{"formula": "hexagonal EuHgPb(101̄0)", "sg": "P6₃mc", "case": "4.3 Å film", "xc": "GGA-PBEsol", "magnetization M [μ_B/atom]": 2.45}
{"formula": "tetragonal Co₂Pt", "sg": "I4/mmm", "xc": "PBEsol+SOC", "magnetization M [μ_B/atom]": 1.23}
{"formula": "ScCoGe", "sg": "P-62m", "case": "(10-10) surface, 5.5 Å film", "xc": "r²SCAN", "magnetization M [μ_B/atom]": 0.50}
{"formula": "monoclinic CoCrP₂(001)", "sg": "P2₁/m", "case": "5.8 Å film", "xc": "HSE03", "magnetization M [μ_B/atom]": 0.78}
{"formula": "monoclinic OsInO₄", "sg": "P2₁/c", "xc": "GGA-PBEsol", "magnetization M [μ_B/atom]": 0.08}
{"formula": "FeCo3Ge", "sg": "Cmcm", "case": "(001) surface, 4.0 Å film", "xc": "optB88-vdW", "magnetization M [μ_B/atom]": 1.39}
{"formula": "hexagonal Mn₃Sn(0001)", "sg": "P6₃/mmc", "case": "8.5 Å film", "xc": "GGA-PBEsol", "magnetization M [μ_B/atom]": 1.60}
{"formula": "tetragonal Co₃Pt(100)", "sg": "I4/mmm", "case": "5.4 Å film", "xc": "r²SCAN", "magnetization M [μ_B/atom]": 1.59}
{"formula": "cubic MnRu₂Sn(110)", "sg": "Fm3̄m", "case": "6.5 Å film", "xc": "GGA-PBEsol", "remark": "not the ground state", "magnetization M [μ_B/atom]": 0.76}
{"formula": "tetragonal ordered Hf₀.₅Zr₀.₅CoNiIn", "sg": "P4̄m2", "xc": "r²SCAN+rVV10", "magnetization M [μ_B/atom]": 0.49}
{"formula": "rhombohedral MnNiF₆(112̄0)", "sg": "R3̄", "case": "12.4 Å film", "xc": "HSE", "magnetization M [μ_B/atom]": 0.62}
{"formula": "rhombohedral Ta₂Co₃Au₂(0001)", "sg": "R3̄m", "case": "6.6 Å film", "xc": "HISS", "magnetization M [μ_B/atom]": 0.77}